First-principles data

* Hg2As3Br (C2/c): HISS theoretical E_gap 1.7 eV
* ZrCoSi (P4/nmm): HSE06 theoretical E_gap 0.0 eV
* MgPt5Pd2 (I4/mmm), (100) surface, 9.7 Å film: HSE12 theoretical E_gap 0.0 eV
* La4GeSb(100) surface (P2_1/m), 12.2 Å film: HSE06 theoretical E_gap 0.0 eV
* Ca3Cu2O5(010) surface (Immm), 5.7 Å film: HSE06 theoretical E_gap 1.0 eV
* Nb2CrMn(110) surface (Fm-3m), 6.5 Å film: MGGAC theoretical E_gap 0.0 eV
* Mg4ZrAg5(110) surface (P4/mmm), 8.9 Å film: r²SCAN+SOC theoretical E_gap 0.0 eV
* CaIn2Te3S (C2): HSE06 theoretical E_gap 1.9 eV
* AcOH(110) surface (F-43m), 10.3 Å film: PBEsol theoretical E_gap 3.1 eV
* In2B2PAs3(010) surface (Cm), 9.3 Å film: HSE06 theoretical E_gap 0.9 eV
* In2GaP2Sb(010) surface (Cm), 8.4 Å film: HSE06 theoretical E_gap 1.7 eV
* HfNb2WN4(11-20) surface (P-6m2), 4.5 Å film: r²SCAN+SOC theoretical E_gap 0.0 eV
* CaRhFeP2 (F222): PBEsol theoretical E_gap 0.0 eV
* RuCo2Ni2RhAl6 (Pmm2): BLYP theoretical E_gap 0.0 eV
* CrIr(101) surface (P4/mmm), 8.6 Å film: WC theoretical E_gap 0.0 eV
* HfZrS2Se2 (P2_1/m): HSE06+D3 theoretical E_gap 1.4 eV